| Crystal | Symmetry | Case | Theory | Remark | Result |
|---|---|---|---|---|---|
| PtAu$_{15}$ intermetallic | P$\bar{6}$m2 | Vac$_{Au}^{×}$ (site 3 of 5), 32-atom simulation cell, Au-rich chemical potentials | PET-OMAD-S (machine-learned potential) | - | energy of formation 0.7 eV |
| Mg$_3$ZnIn intermetallic | C2/m | (110) facet, t$_{film}$ = 8.1 Å | SCAN+rVV10 | - | work function φ 3.6 eV |
| Pd7CuAs2 | I4/mmm | - | GGA-PBEsol | - | bulk modulus K 172 GPa |
| Hf3Ti2Sb3 | P63/mcm | neutral Hf-on-Ti antisite, 32-atom cell | HSE | - | mean density of states in a window of roughly ±0.4 eV centred on E$_F$ 0.625 states/eV per atom |
| ordered Zn$_{0.5}$Cd$_{0.5}$SnO$_3$ | R3 | - | MACE-MPA-0 (machine-learned potential) | - | Hill shear modulus 69.61 GPa; Hill-averaged Young's modulus 182.5 GPa; max. Γ phonon freq. (computed cell) 663.0 cm-1; E$_{mix}$ (ref. ZnSnO$_3$ and CdSnO$_3$, both R3c) 9.428 meV atom⁻¹; ν (Hill average) 0.311; polycrystalline longitudinal sound velocity 6.066 km/s |
| uranium silicide (U$_3$Si) | I4/mcm | (101) facet, t$_{film}$ = 7.3 Å | HSE | - | mean density of states in a window of roughly ±0.2 eV centred on E$_F$ 1.140 states/eV per atom |
| ScIrGa | Pnma | (100) surface, 12.6 Å film | DFT-LDA | doubtful: it includes the strain energy of another functional's geometry | surface energy per unit area 1.9 J m-2 |
| cesium mercury iodide (Cs$_2$HgI$_4$) | P2$_1$ | - | r²SCAN | - | calculated widest band gap in the vicinity of the Fermi level 2.408 eV; calculated energy gap between occupied and unoccupied states 2.408 eV |
| BZrN$_2$Cl(100) surface | I$\bar{4}$m2 | t$_{film}$ = 5.9 Å | HSE06@PBE | - | calculated bandgap 3.4 eV |
| GeSb$_4$Se$_4$ | P$\bar{3}$m1 | In$_{Ge}$, sublattice concentration 1/4 | SCAN+rVV10 | - | calculated energy gap between occupied and unoccupied states 0.000 eV |
| Pt$_5$Cu$_7$ intermetallic | C2/m | - | MEAM (force field) | - | bulk modulus K 179 GPa |
| Ca$_3$RhZn$_3$ intermetallic | P$\bar{1}$ | Cu$_{Zn}$ (3-fold site), sublattice concentration 1/12 | MACE-MPA-0 (machine-learned potential) | - | substitution energy 0.7 eV |